DFT results

1. Ag2ZrF6 (space group P4_2/mnm): r2SCAN meta-GGA (remark: has imaginary modes) total (electronic + ionic) dielectric constant 7.9
2. ordered CdTe0.25S0.75 (space group R3m): r2SCAN+rVV10 phonon contribution to the Helmholtz free energy (T = 50 K) 27 meV per atom, phonon contribution to the Helmholtz free energy (T = 100 K) 21 meV per atom, phonon contribution to the Helmholtz free energy (T = 200 K) -4 meV per atom, phonon contribution to the Helmholtz free energy (T = 298 K) -40 meV per atom, phonon contribution to the Helmholtz free energy (T = 600 K) -193 meV per atom, phonon contribution to the Helmholtz free energy (T = 1000 K) -455 meV per atom
3. Rb2PdF4 (space group P4/mmm), T/K = 300: r2SCAN meta-GGA cubic anharmonic force as a percentage of the harmonic force at classical thermal displacements 25, four-phonon share of heat-carrying phonon scattering in per cent 19, coherences' conductivity κC as a percentage of total lattice thermal conductivity 14
4. Ba2SeF2 (space group I4/mmm), T/K = 300: r2SCAN+rVV10 median free path of the heat carriers 15 nm, median group velocity of heat-carrying phonons 1.9 km/s, τ_median of heat-conducting phonons 8.3 ps